{"compound": "ordered Ge0.25Si0.75", "space_group": "P-4m2", "system": "point defect As(Ge) (site 1 of 2), 1 in 12", "method": "r²SCAN", "unit cell dimension a [Å]": 3.892, "lattice parameter c [Å]": 16.39, "⟨d⟩ from the doped site to its 4 NNs [Å]": 2.433, "volumetric strain based on volume per atom [%]": -0.197}